Calculated properties

crystal & space group & case & theory & remark & result \\
\hline
magnesium metasilicate orthopyroxene & - & negative charge carriers (e⁻) & r2SCAN + spin-orbit coupling & - & maximum PF/τ at 300 K 2.8 ×10¹⁰ W/(m K² s); maximum PF/τ at 600 K 7.8 ×10¹⁰ W/(m K² s); maximum PF/τ at 900 K 14 ×10¹⁰ W/(m K² s) \\
calcium copper zinc phosphide Ca4Cu3Zn2P5 & P63/mmc & hole transport & r2SCAN + spin-orbit coupling & The undoped crystal's own electrons and holes change the coefficient by 10 μV/K or more up to 10¹⁹ per cm³ at 300 K, up to 10¹⁹ at 600 K and up to 10²⁰ at 900 K, and the second set's often at heavier doping and lower temperature too. Those values hang on the gap, and on giving electrons and holes the same relaxation time. r2SCAN usually makes a gap too narrow. HSE06 gives these bands a gap of 0.59 eV & maximum PF/τ at 900 K with a Seebeck coefficient of at least 100 μV/K in magnitude 14 ×10¹⁰ W/(m K² s) \\
protactinium pentachloride (PaCl5) & C2/c & negative charge carriers (e⁻) & r2SCAN + spin-orbit coupling & The electrons are so heavy that they may hop rather than move in bands, which the calculation assumes & maximum PF/τ at 300 K 4.2 ×10¹⁰ W/(m K² s); maximum PF/τ at 600 K 3.3 ×10¹⁰ W/(m K² s); maximum PF/τ at 900 K 2.6 ×10¹⁰ W/(m K² s) \\
Ca2NPSr & P4/mmm & hole transport & HSE06 + spin-orbit coupling & - & maximum PF/τ at 300 K with a Seebeck coefficient of at least 100 μV/K in magnitude 2.9 ×10¹⁰ W/(m K² s); maximum PF/τ at 600 K with a Seebeck coefficient of at least 100 μV/K in magnitude 17 ×10¹⁰ W/(m K² s) \\